Computed values

Crystal  System  Functional  Remark  Adsorption energy (negative if bound) [eV]
Si3H8 on δ-Ni2Si(100) in the b < a < c setting, Ni-terminated, precovered with CO (5.7 nm⁻²)  simulation cell of 1.05 nm² in the surface plane  optB88-vdW//rev-vdW-DF2  the same calculation in rev-vdW-DF2 missed its lab check on clean surfaces; the layer rearranges into a higher form than its reference, and a lower one may exist; it may split as it lands  -1.46
H2O2 adsorbed on CH2CHCH2-precovered Rh(111) with 3.0 CH2CHCH2 per nm²  simulation cell of 1.01 nm² in the surface plane  RPBE//rev-vdW-DF2  the same calculation in rev-vdW-DF2 missed its lab check on clean surfaces  0.22